Crystal  Symmetry  Case  Functional  Distance from N to its nearest atom (in the bulk, charge -1) [Å]  Löwdin charge of N (in the bulk, charge -1) [e]
germanium  Fd3̄m, #227  substitutional N on the Ge site at the 30° Shockley partial dislocation, Burgers vector 1/6⟨112⟩, line along ⟨110⟩, glide plane (111), core structure: glide set, with its core atoms paired along the line, one defect per 16.1 Å of line  r2SCAN meta-GGA  1.94  -0.76